With r2SCAN, we obtain for Cu3MnSe4 (P-43m) a second-order elastic constant C11 of 52.4 GPa, a second-order elastic constant C12 of 17.1 GPa and a second-order elastic constant C44 of 15.3 GPa.
Calculations on triclinic Dy(IO3)3·2H2O (P-1, No. 2) with r2SCAN+rVV10 yield a second-order elastic constant C44 of 19.0 GPa, a second-order elastic constant C55 of 16.3 GPa, a second-order elastic constant C66 of 23.9 GPa, a second-order elastic constant C14 of 2.6 GPa, a second-order elastic constant C15 of -2.4 GPa and a second-order elastic constant C16 of 4.8 GPa.
With r2SCAN+rVV10, we obtain for tetragonal MgBaP (P4/nmm, No. 129) a second-order elastic constant C11 of 77.7 GPa, a second-order elastic constant C12 of 12.4 GPa, a second-order elastic constant C13 of 14.1 GPa, a second-order elastic constant C33 of 47.9 GPa, a second-order elastic constant C44 of 9.3 GPa and a second-order elastic constant C66 of 28.0 GPa.
Calculations on CaSc2S4 (Fd-3m) with r2SCAN yield a second-order elastic constant C11 of 74.9 GPa, a second-order elastic constant C12 of 65.4 GPa and a second-order elastic constant C44 of 28.4 GPa.
Calculations on palladosilicide (dipalladium silicide) with r2SCAN yield a second-order elastic constant C11 of 253 GPa, a second-order elastic constant C12 of 182 GPa, a second-order elastic constant C13 of 169 GPa, a second-order elastic constant C33 of 206 GPa and a second-order elastic constant C44 of 103 GPa.
With r2SCAN, we obtain for monoclinic YSbO2S (P21/m, No. 11) a second-order elastic constant C44 of 59.7 GPa, a second-order elastic constant C55 of 34.9 GPa, a second-order elastic constant C66 of 24.0 GPa, a second-order elastic constant C15 of -4.6 GPa, a second-order elastic constant C25 of -4.8 GPa and a second-order elastic constant C35 of -11.7 GPa.
Calculations on HfNiGe (F-43m) with r2SCAN yield a second-order elastic constant C11 of 275 GPa, a second-order elastic constant C12 of 98.3 GPa and a second-order elastic constant C44 of 96.2 GPa.
Calculations on Li5Fe5Si7O24 (P1) with r2SCAN+U yield a second-order elastic constant C24 of 2.7 GPa, a second-order elastic constant C25 of 1.7 GPa, a second-order elastic constant C26 of 2.4 GPa, a second-order elastic constant C34 of 0.4 GPa, a second-order elastic constant C35 of -1.9 GPa and a second-order elastic constant C36 of 1.0 GPa.
Calculations on triclinic Sn13Co2 (P-1, No. 2) with r2SCAN yield a second-order elastic constant C44 of 23.6 GPa, a second-order elastic constant C55 of 21.8 GPa, a second-order elastic constant C66 of 22.0 GPa, a second-order elastic constant C14 of 2.4 GPa, a second-order elastic constant C15 of -5.1 GPa and a second-order elastic constant C16 of -6.2 GPa.
With r2SCAN, we obtain for triclinic RuPdAg2F8 (P-1, No. 2) a second-order elastic constant C11 of 39.9 GPa, a second-order elastic constant C12 of 33.9 GPa, a second-order elastic constant C13 of 29.1 GPa, a second-order elastic constant C22 of 51.9 GPa, a second-order elastic constant C23 of 36.5 GPa and a second-order elastic constant C33 of 89.3 GPa.
Calculations on monoclinic In2Mg3Ba (C2/m, No. 12) with r2SCAN yield a second-order elastic constant C46 of 0.3 GPa.
With r2SCAN, we obtain for cubic Zn6AgCa12 (Im-3, No. 204) a second-order elastic constant C11 of 37.5 GPa, a second-order elastic constant C12 of 19.0 GPa and a second-order elastic constant C44 of 11.0 GPa.
Calculations on orthorhombic IrHfSi (Pnma, No. 62) with r2SCAN yield a second-order elastic constant C44 of 137 GPa, a second-order elastic constant C55 of 139 GPa and a second-order elastic constant C66 of 131 GPa.
Calculations on triclinic C12H10O2 (P-1, No. 2) with r2SCAN+rVV10 yield a second-order elastic constant C45 of 1.9 GPa, a second-order elastic constant C46 of 1.9 GPa and a second-order elastic constant C56 of 0.2 GPa.
With r2SCAN, we obtain for tetragonal Sn13Ni4Ca7 (P4/m, No. 83) a second-order elastic constant C16 of 2.0 GPa.
With r2SCAN, we obtain for orthorhombic Zn3Ba4Si (Pmm2, No. 25) a second-order elastic constant C44 of 11.2 GPa, a second-order elastic constant C55 of 6.4 GPa and a second-order elastic constant C66 of 10.9 GPa.